Computed values

According to AM05, BiO$_{6}$RuSc$_{2}$ (R3) has a N(E) within ~0.2 eV of E$_{F}$ of 0.459 states/eV per atom, an electron spin polarization in an energy window around E$_{F}$ of -94.28 % and a highest spin magnetic moment among all atomic sites of 0.765 μ_B.
According to r2SCAN, CuOSSr (Pm) has a N(E) within ~0.2 eV of E$_{F}$ of 0.321 states/eV per atom.
At the r2SCAN level, Fe$_{5}$Ni (P$\bar{6}$m2) (remark: not the ground state) shows a N(E) within ~0.2 eV of E$_{F}$ of 0.992 states/eV per atom, an electron spin polarization in an energy window around E$_{F}$ of -74.31 % and a highest spin magnetic moment among all atomic sites of 2.668 μ_B.
According to revTPSS, CSTi$_{2}$ (P6$_{3}$/mmc) (at 2 GPa) has a N(E) within ~0.2 eV of E$_{F}$ of 0.250 states/eV per atom.
According to r2SCAN, Nb$_{3}$Se$_{6}$Ta (Pm) has a N(E) within ~0.2 eV of E$_{F}$ of 0.408 states/eV per atom.
According to PBEsol, Pb$_{3}$V (Pm$\bar{3}$n) has a N(E) within ~0.2 eV of E$_{F}$ of 0.828 states/eV per atom and an electron spin polarization in an energy window around E$_{F}$ of 26.80 %.
At the r2SCAN level, NbP$_{2}$Ta (Pmm2) shows a N(E) within ~0.2 eV of E$_{F}$ of 0.165 states/eV per atom.
At the vdW-DF2 level, a sheet of HfTaTe4 shows a N(E) within ~0.2 eV of E$_{F}$ of 0.518 states/eV per atom.
At the PBEsol level, TiNb2MoN4 (P2/m) shows a N(E) within ~0.2 eV of E$_{F}$ of 0.276 states/eV per atom.
According to revPBE, Au$_{2}$Mn (I4/mmm) has a N(E) within ~0.2 eV of E$_{F}$ of 0.310 states/eV per atom, a ⟨v$_{F}$⟩ of 8.259 10⁵ m/s, an electron spin polarization in an energy window around E$_{F}$ of -0.58 % and a highest spin magnetic moment among all atomic sites of 3.890 μ_B. Measurements on it find an ordered moment of 3 μB (CaC2 type, for Mn).
At the r2SCAN level, nickel germanide (NiGe) (P6/mmm) shows a N(E) within ~0.2 eV of E$_{F}$ of 0.638 states/eV per atom.
According to RPBE, AlZr (R$\bar{3}$m) has a N(E) within ~0.2 eV of E$_{F}$ of 0.879 states/eV per atom and a ⟨v$_{F}$⟩ of 4.039 10⁵ m/s.
According to PBE, BaLaTi2O6 (Fm-3m) (+1.12% shear strain between [001] and [110]) has a N(E) within ~0.2 eV of E$_{F}$ of 0.246 states/eV per atom.
At the optB88-vdW level, titanium disulfide (TiS$_{2}$) (P$\bar{3}$m1) (+3% biaxial strain in the (0001) plane) (remark: doubtful) shows a N(E) within ~0.2 eV of E$_{F}$ of 0.119 states/eV per atom.
At the PBEsol level, Al$_{3}$CoCu (P3m1) shows a N(E) within ~0.2 eV of E$_{F}$ of 0.275 states/eV per atom, a Drude ħω_p (rms average over x, y and z) of 4.734 eV, an in-plane Drude plasma frequency of 5.127 eV, a bare c-axis plasma frequency ω$_{p}$,c of 3.831 eV, a product of resistivity and electron mean free path, averaged over directions of 15.32 10⁻¹⁶ Ω m² and a basal-plane resistivity scaling figure of merit (ρ$_{0λ}$) of 12.96 10⁻¹⁶ Ω m².
According to PBE, Fe7Ni (Im-3m) (-3% uniaxial strain along [110]) has a N(E) within ~0.2 eV of E$_{F}$ of 0.999 states/eV per atom, an electron spin polarization in an energy window around E$_{F}$ of -21.38 %, a highest spin magnetic moment among all atomic sites of 2.529 μ_B, an E$_{strained}$ − E$_{unstrained}$ of 6.506 meV/atom and an applied uniaxial stress (σ > 0 for tension) of -5.941 GPa.